{"formula": "orthorhombic KScTe2", "sg": "Cmcm", "xc": "DFT-PBEsol", "volume [Å^3/atom]": 31}
{"formula": "orthorhombic Pd12S2SeTe", "sg": "Imm2", "xc": "DFT-HSE06", "volume [Å^3/atom]": 16}